Calculated properties

Compound, Space group, Case, Functional, Result
ZrTi4S5Se5, P3m1, -, HSE06+D3(BJ), computed band gap Eg 0.00 eV
AlCuV, I4mm, lattice parameters set to TaCuAl values, HSE06, computed band gap Eg 0.00 eV
Ga2InBP4, R3m, (0001)-plane biaxial strain: +1%, mTASK, computed smallest direct gap 0.737 eV
RuZrN, P4/nmm, -, PBEsol, DOS near EF (about ±0.2 eV) 0.734 states/eV per atom; G_VRH 144.3 GPa; Hill Young's modulus EH 367.4 GPa; elastic constant C11 443.7 GPa; elastic constant C12 226.4 GPa; elastic constant C13 157.5 GPa